DFT results

the gas-phase reaction Ru(C2H5)Cp(CO) + SiH3OH → RuH(OSiH3)(C2H5)Cp(CO) (second reactant: a molecular model of a lone silanol, in its smallest model; surface modeled: silica) was studied in ωB97X-D3(BJ) (remark: a species has a lower, rearranged form), where its q(Ru) (Hirshfeld, product) equals 0.45 e.
the gas-phase oxidative addition of HCl to RuCl2(CO)2 to form RuHCl3(CO)2 was studied in ωB97X-D3(BJ), where its q(Ru) (Hirshfeld, product) equals 0.41 e.
Within ωB97X-D3(BJ), the gas-phase oxidative addition RuCl4 + NH3 → RuH(NH2)Cl4 (remark: spin-contaminated; a species has a lower, rearranged form; a species is a high-lying triplet, not what would really form) is found to have a q(Ru) (Hirshfeld, product) of 0.56 e.
the gas-phase reaction RuO4 + Si(CH3)(OSiH3)3 → RuO3(OSi(OSiH3)3)(CH3) (second reactant: a molecular model of a methyl; surface modeled: a low-k organosilicate) was studied in ωB97X-D3(BJ) (remark: a species has a lower, rearranged form), where its q(Ru) (Hirshfeld, product) equals 0.98 e and its product Hirshfeld net charge on the reaction-site Si equals 0.57 e.